First-principles data

Ir3Cu5 (space group P4/mmm) by r2SCAN → calculated band gap 0.00 eV
PaFeO4 (space group #141) by HSE06 → calculated band gap 3.74 eV
RuAu2O5 (space group #14) by r2SCAN → calculated band gap 0.00 eV
HfPd2CoO6 (space group #2) by r²SCAN+U → calculated band gap 0.18 eV
Tc3Sn3Sr2Ba4O18 (space group #123) by HSE06 → calculated band gap 1.67 eV
CaBaB4C4 (space group #125) by HSE06 → calculated band gap 0.67 eV
C21N (space group #2) by HSE06 → calculated band gap 0.00 eV
Fe3(OH)9·H2O (space group #146) by r²SCAN+U+rVV10 → calculated band gap 2.12 eV